Computed values

Crystal  Space group  Case  Method  Remark  Result
hydroxyl-terminated monoclinic HfO2(-111) with 2.3 terminal and 2.3 bridged OH per nm²  -  band of the O-H stretch of hydrogen-bonded OH bonded to two Hf (2 modes per cell) at the reacting site before the step O-H* + Si(nPr)Cl3 → O-Si(nPr)Cl2* + HCl, 1.3 nm² surface cell  rev-vdW-DF2  such values missed their lab check in r2SCAN+rVV10  harmonic freq. (intensity-weighted avg.) 2947 cm-1
(101)-oriented alpha-cristobalite SiO2 with 4.9 Q3 Si-OH surface sites per nm²  -  band of the Si-O stretch of OH bonded to Si (mixed with the motion of the slab's own bonds; bend of OH bonded to Si; the higher in wavenumber of 2 such; 6 modes per cell) at the reacting site after the step Hf-O-H* + HfCl4 → Hf-O-HfCl3* + HCl (earlier: HfCl4 binds at O-H and loses Cl as HCl, then H2O replaces the grafted group's Cl with OH, releasing HCl (three times)), 1.6 nm² surface cell  r²SCAN+rVV10  such values missed their lab check in r2SCAN+rVV10; the product may have lower forms  harmonic freq. (intensity-weighted avg.) 970 cm-1; harmonic frequency ω of the deuterated analog (D for H) 945 cm-1
ruthenium(0001) carrying a quarter monolayer of oxygen in hcp hollows, (2×2)  -  gain peak (mostly the antisymmetric N-C stretch of CH3 bonded to N) in the infrared difference spectrum (after less before, reacting groups only, field normal to the surface, 20 cm-1 line width) of the step Ti(NMe2)4 → Ti(NMe2)3* + NMe2*, 1.0 nm² surface cell  r²SCAN+rVV10  such values missed their lab check in r2SCAN+rVV10; the product may have lower forms  harmonic vibrational frequency 1162 cm-1
MgO (magnesium oxide)  -  pair made of a B substitutional on Mg and a B substitutional on Mg, charge +2, Ci symmetry, local vibrational mode: the 8th highest of 8, shared by the defect's B and B  r²SCAN  its lab check passed, but had no case like this  harmonic frequency 757 cm-1; harmonic vibrational wavenumber after ¹¹B → ¹⁰B substitution at both B sites of the defect 779 cm-1
Mo(110) (clean)  -  band of the wag of CH2 bonded to C and two Mo (mixed with the wag of CH2 bonded to C and three Mo; one mode per cell) at the reacting site after the step Et* → CH2=CH2* + H* (earlier: Et is adsorbed alone), 1.1 nm² surface cell  r²SCAN+rVV10  such values missed their lab check in r2SCAN+rVV10; the product may have lower forms  harmonic vibrational frequency 1038 cm-1; harmonic frequency ω of the deuterated analog (D for H) 734 cm-1
amorphous InGaZnO4 with 6.9 OH per nm²  -  band of the bend of OH bonded to Al and In (the higher in wavenumber of 2 such; one mode per cell) at the reacting site before the step O-H* + O-AlCl2* → (O)2AlCl* + HCl (earlier: AlCl3 monomer binds at O-H and loses Cl as HCl), 1.2 nm² cell  r²SCAN+rVV10  such values missed their lab check in r2SCAN+rVV10; one small patch, and a learned potential made the glass; other bonds also changed, which the equation doesn't show  harmonic vibrational frequency 1212 cm-1; harmonic frequency ω of the deuterated analog (D for H) 879 cm-1
β-Si3N4(0001) with 6.0 NH2 and 6.0 NH per nm²  -  band of the N-H stretch of hydrogen-bonded NH2 bonded to Si (the lower in wavenumber of 2 such; one mode per cell) at the reacting site after the step N-HfCl(NH2)2* + NH3 → N-Hf(NH2)3* + HCl (earlier: HfCl4 binds at N-H and loses Cl as HCl, then NH3 replaces the grafted group's Cl with NH2, releasing HCl (twice)), 1.5 nm² cell  r²SCAN+rVV10  such values missed their lab check in r2SCAN+rVV10; the product may have lower forms  harmonic vibrational frequency 3232 cm-1; harmonic frequency ω of the deuterated analog (D for H) 2356 cm-1
zinc-blende Si0.5Ge0.5  -  pair made of the F interstitial and a Sn substitutional on Ge, an ordered alloy, charge -1, C3v symmetry, local vibrational mode: the highest of 3, mainly a stretch of Si-F  PBEsol at r²SCAN's lattice  may depend on the cell's size and k-points  harmonic frequency 417 cm-1
ordered Hf0.5Zr0.5O2  Pc  interstitial O, polar orthorhombic phase, Hf and Zr in alternate (001) planes, charge -2, C1 symmetry, local vibrational mode: the only one  RPBE at r²SCAN's lattice  its lab check passed, but had no case like this; may lie within the host's longitudinal optical band  harmonic frequency 795 cm-1
wurtzite GaN  P63mc  Al on Ga's site next to a vacancy of Ga, charge -1, C1 symmetry, local vibrational mode: the 2nd highest of 5, in a phonon gap  r²SCAN  its lab check passed, but had no case like this  harmonic frequency 451 cm-1; harmonic wavenumber after ¹⁴N → ¹⁵N isotope substitution at an N site 1.81 Å from the defect Al atom 445 cm-1
Si(100)-(2×1), with one H on each dimer atom  -  band of the rock of CH3 bonded to C (mixed with the rock of CH2 bonded to two C; twist of CH2 bonded to two C; one mode per cell) at the reacting site after the step Si-H* + Ru(EtCp)(dmpd) → Si-Ru(EtCp)* + Hdmpd (dmpd = 2,4-dimethylpentadienyl), 1.2 nm² cell  r²SCAN+rVV10  the product may have lower forms  harmonic vibrational frequency 1088 cm-1
c-indium oxide  -  pair made of interstitial O and a Zr substitutional on In, charge -1, C1 symmetry, local vibrational mode: the 2nd highest of 5  r²SCAN  its lab check passed, but had no case like this  harmonic frequency 685 cm-1; harmonic mode frequency ω (80-site supercell, Brillouin zone sampled at one point) 709 cm-1; harmonic wavenumber after ¹⁶O → ¹⁸O isotopic substitution of the defect's oxygen 681 cm-1
bare Ir(111)  -  band of the rock of CH2 bonded to two C (mixed with the rock of CH3 bonded to C; the higher in wavenumber of 2 such; one mode per cell) at the reacting site after the step Ru(EtCp)2 → C14H17Ru* + H* (Ru(EtCp)2 dissociates at a C-H bond of an ethyl's CH3), 1.0 nm² cell  r²SCAN+rVV10  such values missed their lab check in r2SCAN+rVV10; the product may have lower forms  harmonic vibrational frequency 789 cm-1; harmonic frequency ω of the deuterated analog (D for H) 588 cm-1
GaP (gallium phosphide)  -  H interstitial, charge +1, C3v symmetry, local vibrational mode: the 2nd highest of 4, 2-fold degenerate  r²SCAN  -  harmonic frequency 432 cm-1; harmonic mode frequency ω (64-site supercell, Brillouin zone sampled at one point) 429 cm-1
diamond (carbon)  -  pair made of interstitial C and S on a lattice site, charge +2, C1 symmetry, local vibrational mode: the 2nd highest of 3 found about its light atoms, mostly of atoms other than the defect's C  HSE06 at r²SCAN's lattice  -  harmonic frequency 1560 cm-1
wurtzite ZnO  P63mc  Al on Zn's site next to Cu on Zn's site, charge 0, C1 symmetry, local vibrational mode: the highest of 7, mainly a stretch of O-Al  HSE06 at r²SCAN's lattice  its lab check passed, but had no case like this; the structure may be metastable in r2SCAN  harmonic frequency 769 cm-1
cubic boron arsenide  -  pair made of the B vacancy and a C substitutional on As, charge -1, C3v symmetry, local vibrational mode: the 2nd highest of 5, mostly of atoms other than the defect's C, 2-fold degenerate, in a phonon gap  PBEsol at r²SCAN's lattice  its lab check passed, but had no case like this; the ground state's spin is unsure; another spin is lower in r2SCAN  harmonic mode frequency ω (64-site supercell, Brillouin zone sampled at one point) 543 cm-1
hexagonal lanthanum oxide  P-3m1  pair made of a Si substitutional on La and an Al substitutional on La, charge -1, C1 symmetry, local vibrational mode: the highest of 7, mainly a stretch of O-Al  PBEsol at r²SCAN's lattice  its lab check passed, but had no case like this; the structure may be metastable in r2SCAN  harmonic frequency 691 cm-1
bare Co(0001)  -  band of the bend of CH bonded to two C and Co (mixed with the bend of CH bonded to two C; the highest in wavenumber of 3 such; 2 modes per cell) at the reacting site after the step aniline → NHPh* + H* (aniline dissociates at a bond to H), 0.8 nm² cell  rev-vdW-DF2  such values missed their lab check in r2SCAN+rVV10; the product may have lower forms  harmonic freq. (intensity-weighted avg.) 1361 cm-1
3C-silicon carbide  F-43m  pair made of the H interstitial and the H interstitial, 3C polytype, charge 0, Cs symmetry, local vibrational mode: the 4th highest of 5, a bend or wag of H across its bond to Si  r²SCAN  -  harmonic frequency 1395 cm-1; harmonic frequency with both H atoms of the defect replaced by D 1037 cm-1
cubic yttrium oxide  Ia-3  pair made of a Si substitutional on Y and a F substitutional on O, charge -2, C1 symmetry, further mode above the host's phonon bands: the only one, largest on an O with 3 Y as neighbours  r²SCAN  the structure may be metastable in r2SCAN  harmonic frequency 648 cm-1
Al(111) (clean)  -  band of the skeletal bend at CH bonded to two C and Ru (mixed with the antisymmetric Ru-C stretch of CH bonded to two C and Ru; the lower in wavenumber of 2 such; 2 modes per cell) at the reacting site after the step RuCp2 → Ru(C5H5)* + C5H5*, 1.1 nm² surface cell  r²SCAN+rVV10  such values missed their lab check in r2SCAN+rVV10; the product may have lower forms  harmonic freq. (intensity-weighted avg.) 582 cm-1; harmonic frequency ω of the deuterated analog (D for H) 517 cm-1
alpha-tin monoxide  P4/nmm  pair made of the H interstitial and a F substitutional on O, charge 0, C2 but nearly C2v symmetry, local vibrational mode: the 2nd highest of 3  PBEsol at r²SCAN's lattice  -  harmonic frequency 707 cm-1
Ge(110) covered with hydrogen except at the reacting site  -  band of the Ge-H stretch of GeH bonded to three Ge (3 modes per cell) at the reacting site after the step BH3(g) → BH2* + H* (at two bonded surface atoms (bare Ge and bare Ge)), 1.4 nm² surface cell  rev-vdW-DF2  the product may have lower forms  harmonic freq. (intensity-weighted avg.) 1973 cm-1
rutile SnO2  P42/mnm  Ga on Sn's site next to N on O's site, charge +4, C1 symmetry, local vibrational mode: the 2nd highest of 4 found about its light atoms, an asymmetric O-N-O stretch  r²SCAN  its lab check passed, but had no case like this  harmonic frequency 1159 cm-1; localised-mode wavenumber in the harmonic approximation for ¹⁵N rather than ¹⁴N on the defect's N site 1133 cm-1; harmonic vibrational frequency with ¹⁸O substituted for ¹⁶O at an O site 1.27 Å from the defect N atom 1143 cm-1
alpha-quartz germanium dioxide  -  P substitutional on Ge, charge +1, C2 symmetry, local vibrational mode: the 6th highest of 9, in a phonon gap  r²SCAN  its lab check passed, but had no case like this; may lie within the host's longitudinal optical band  harmonic frequency 648 cm-1
AlN(10-10) surface with each top-layer Al capped by one NH2 and each top-layer N by one H  -  band of the bend of NH bonded to Al and Hf (mixed with the Al-N stretch of NH2 bonded to Al; the higher in wavenumber of 2 such; one mode per cell) at the reacting site after the step N-H* + N-Hf(NH2)3* → (N)2Hf(NH2)2* + NH3 (earlier: HfCl4 binds at N-H and loses Cl as HCl, then NH3 replaces the grafted group's Cl with NH2, releasing HCl (three times)), 0.9 nm² surface cell  GGA-PBEsol  the product may have lower forms  harmonic vibrational frequency 690 cm-1